Calculations on Ag4SSe (space group Amm2) with DFT-r2SCAN (remark: doubtful: it relaxed to a cell whose proportions differ from the given one's by over 8%) yield a volume of 22 Å³/atom. Calculations on Ga3As2Bi (space group I-4m2) with DFT-PBE yield a volume of 27 Å³/atom. Calculations on Zn2STe (space group P3m1) with PET-OMat-S (machine-learned potential) yield a volume of 25 Å³/atom. With PET-OMat-S (machine-learned potential), we obtain for La2ScAlO6 (space group P4/mmm) a volume of 12 Å³/atom.